PET-OMat-S (machine-learned potential) run on NbAu4 (I4/m) finished: incompressibility = 148 GPa
MACE-MPA-0 (machine-learned potential) run on AgPdN₂ (P6₃/mmc) finished: incompressibility = 134 GPa
MACE-MPA-0 (machine-learned potential) run on YScInGa (F-43m) finished: incompressibility = 63 GPa
DFT (PBEsol) run on SnCu₄Ag (F4̄3m) finished: incompressibility = 131 GPa